DFT results

GGA-PBEsol predicts that Cu1 Ga1 S2 (space group P4/mmm) (uniaxially strained by +1% along [001]) has a lowest optical phonon at the zone centre (negative if imaginary) of 71.61 cm⁻¹.